| Crystal | Symmetry | System | Functional | Remark | E<sub>vac</sub> − E<sub>CBM</sub> [eV] | measured |
|---|---|---|---|---|---|---|
| monoclinic Bi<sub>2</sub>Sb<sub>4</sub>Se<sub>6</sub>Te<sub>3</sub> | C2/m, #12 | ultrathin sheet, 1L | PBE0@PBE | - | 4.25 | - |
| BN | P-6m2 | sheet, 2 layers | rVV10 | doubtful | 1.45 | BN (cubic, F-43m): electron affinity = -0.3 eV |
| tetragonal In<sub>2</sub>PAs | I-42d, #122 | (1 1 0) slab, slab thickness = 17.2 Å | PBE | - | 4.41 | - |
| AlIn<sub>2</sub>ScN<sub>4</sub> | - | (010) thin film, slab thickness of about 8 Å, indexed in the ordered cell, N atoms nearest the surface replaced with Sb | PBEsol | - | 4.43 | - |
| WSSe | - | sheet | PBEsol | doubtful | 4.16 | - |
| orthorhombic GaInPAs | Pmn2<sub>1</sub>, #31 | (1 0 0) slab, slab thickness = 4.1 Å | PBE | - | 3.60 | - |
| orthorhombic Hf<sub>2</sub>MgO<sub>5</sub> | Cmcm, #63 | (0 0 1) slab, slab thickness = 10.5 Å | PBE | - | 1.87 | - |
| monoclinic BiSbTe<sub>3</sub> | P2/m, #10 | ultrathin sheet, 2 layers thick | HSE06@PBE | - | 4.17 | - |
| ScCuS2 | P3m1 | (11-20) surface, 7.5 Å film | HSE06 | - | 3.21 | - |
| orthorhombic Ge<sub>2</sub>SSe | Pmc2<sub>1</sub>, #26 | ultrathin sheet, 2 layers thick | LDA | doubtful | 3.75 | - |
| monoclinic SnZrS<sub>4</sub> | P2/m, #10 | ultrathin sheet, 2 layers thick | optB86b-vdW | - | 6.50 | - |
| rhombohedral SnSb<sub>2</sub>Te<sub>4</sub> | R-3m, #166 | ultrathin sheet, 1L | r2SCAN | - | 4.16 | - |
| trigonal Zn<sub>2</sub>SeTe | P3m1, #156 | (11-20) slab, slab thickness = 6.2 Å | LDA | - | 3.76 | - |
| rhombohedral AlCoO<sub>3</sub> | R-3, #148 | (0001) slab, slab thickness = 8.6 Å | LDA | - | 5.25 | - |
| cubic GaP | - | (1 1 0) slab, slab thickness = 15.4 Å | HSE06@PBE | - | 4.00 | electron affinity = 3.45 eV (single crystal, (110) face, cleaved surface, approximate preliminary value, photoemission) |
| CdI2-type HfS<sub>2</sub> | - | ultrathin sheet, 3 layers thick | PBE+D3(BJ) | - | 5.21 | - |